Simulation summary

formula, case, method, maximum bond angle θ(C-Pt-H) [deg]
gaseous PtHMe3⁻, "doublet, anion of: hydridotrimethylplatinum", ωB97X-D3(BJ), 140